Calculated properties

DFT-r2SCAN predicts that TiCu4S4 [#121] (remark: without LO-TO splitting) has a maximum zone-center phonon frequency (no LO-TO splitting) of 440 cm⁻¹. DFT-r2SCAN gives AlRhFeZr [#216] (remark: without LO-TO splitting) a maximum zone-center phonon frequency (no LO-TO splitting) of 291 cm⁻¹. DFT-r2SCAN predicts that mullite-type PbAlO4B (remark: without LO-TO splitting) has a maximum zone-center phonon frequency (no LO-TO splitting) of 1344 cm⁻¹. r²SCAN+rVV10 gives Pb2InI5 [I4/mcm] (remark: without LO-TO splitting) a maximum zone-center phonon frequency (no LO-TO splitting) of 114 cm⁻¹.